{"compound": "Al14Mn12Pb3", "space_group": "#123", "method": "r²SCAN", "V/N [A^3/atom]": 16.2}
{"compound": "O48Ti21W2", "space_group": "#25", "method": "r2SCAN+U", "G [GPa]": 104, "Young's modulus (Y) [GPa]": 267}
{"compound": "GdGe39PS31Se8", "space_group": "#1", "method": "HSE06", "computed band gap E_g [eV]": 1.31}
{"compound": "Ag3O4Si", "space_group": "#218", "method": "r²SCAN", "ρ [g/cm^3]": 6.59, "decomposition energy ΔE_d (compound minus competing phases) [meV per atom]": 35, "atomisation energy per atom [eV per atom]": 4.28, "density of states at the Fermi level [per eV per atom]": 0.44}
{"compound": "Ba2In2O5", "space_group": "Pbam", "system": "(100) surface", "method": "r²SCAN", "γ_surf [J m⁻²]": 0.96}
{"compound": "Y4As2Te3", "space_group": "P-3m1", "system": "(0001) surface", "method": "r2SCAN+rVV10", "valence band maximum below the vacuum level [eV]": 6.20}
{"compound": "AsCaF5O", "space_group": "#1", "method": "r²SCAN", "net spin moment [μB/atom]": 0.00}
{"compound": "KNi4Ge3", "space_group": "P4/mmm", "method": "r²SCAN", "G [GPa]": 22, "Young's modulus (Y) [GPa]": 60}
{"compound": "Ba4Nb13O22Rb", "space_group": "#107", "method": "r²SCAN", "G [GPa]": 92, "Young's modulus (Y) [GPa]": 233}
{"compound": "CsP3Th2", "space_group": "#164", "system": "elements: metals", "method": "r2SCAN+rVV10", "ΔE for the lowest-energy site swap of two unlike atoms [eV]": 4.69}
{"compound": "AlGe3Ni5 (10-10)", "space_group": "#193", "system": "non-spin-polarized", "method": "r²SCAN", "γ_surf [J m⁻²]": 0.95}
{"compound": "WCoB3", "space_group": "Cmcm", "system": "(131) surface, no spin", "method": "r²SCAN", "work function φ [eV]": 4.98}
{"compound": "B3In2O9Sc", "space_group": "#165", "method": "HSE06", "E_form [eV per atom]": -2.48}
{"compound": "NiCu8Sn3", "space_group": "Cmcm", "method": "r²SCAN", "bulk modulus B [GPa]": 129}
{"compound": "AgF4Y", "space_group": "#8", "method": "HSE06", "computed smallest direct gap [eV]": 4.76, "computed band gap with SOC [eV]": 4.58}
{"compound": "Ba2BiMgO6", "space_group": "Fm-3m", "method": "r2SCAN+rVV10", "maximum local magnetic moment [μB]": 0.17, "J_s [T]": 0.08, "magnitude of the spin polarisation P at the Fermi energy [%]": 100, "energy of the lowest non-ferromagnetic order relative to the ferromagnetic state [meV per magnetic atom]": 9}
{"compound": "ordered Mg0.2Zn0.8Se", "space_group": "#119", "method": "r2SCAN+rVV10", "E_form [eV per atom]": -0.94}
{"compound": "full-Heusler GeRu2V (211)", "method": "r2SCAN+rVV10", "γ_surf [J m⁻²]": 2.51}
{"compound": "Sr3Ga3Ge2TaO14", "space_group": "P321", "method": "an estimate of Ce³⁺'s light (r2SCAN+U ΔSCF and a learned potential's force constants)", "estimated Stokes shift of the Ce³⁺ emission [eV]": 0.35, "predicted full width at half maximum of each of the two Ce³⁺ emission sub-bands at 300 K [meV]": 236}
{"compound": "HfSn2", "space_group": "P6222", "method": "HSE06", "E_form [eV per atom]": -0.31}
{"compound": "Rh7Sn", "space_group": "#225", "method": "r²SCAN", "G [GPa]": 128, "Young's modulus (Y) [GPa]": 327}
{"compound": "silver(III) oxide", "space_group": "#43", "method": "r²SCAN", "E_form [eV per atom]": -0.04, "experiment": "formation enthalpy 33.89 kJ/mol"}
{"compound": "CsS2Sc4Se4", "space_group": "#10", "method": "r²SCAN", "surface energy γ of the lowest-energy face in its most stable termination [J m⁻²]": 0.19, "WF of the most easily formed facet in its most stable termination [eV]": 0.96}
{"compound": "BOsTa (210)", "space_group": "#62", "method": "r²SCAN", "γ_surf [J m⁻²]": 2.33}
{"compound": "CoGe2RhSc2", "space_group": "#11", "method": "r²SCAN", "bulk modulus B [GPa]": 136}
{"compound": "Ge2S8Sc8Th", "space_group": "#10", "method": "r²SCAN", "G [GPa]": 54, "Young's modulus (Y) [GPa]": 134}
{"compound": "monoclinic double perovskite NbO6SmSr2 (001)", "method": "r²SCAN", "γ_surf [J m⁻²]": 1.09}
{"compound": "As12Sn10Sr7", "space_group": "#2", "method": "r2SCAN+rVV10", "net spin moment [μB/atom]": 0.00}
{"compound": "Ca3Li6MgN8P2 (100)", "space_group": "#6", "method": "r²SCAN", "remark": "may be polar", "γ_surf [J m⁻²]": 1.19}
{"compound": "ZrCuSi", "space_group": "Pnma", "system": "(010) surface", "method": "r²SCAN", "γ_surf [J m⁻²]": 2.12}
{"compound": "aluminum sulfide (0001)", "space_group": "#167", "method": "r²SCAN", "γ_surf [J m⁻²]": 0.31}
{"compound": "Ti2Sn2N", "space_group": "R-3m", "method": "r²SCAN", "V/N [A^3/atom]": 16.6}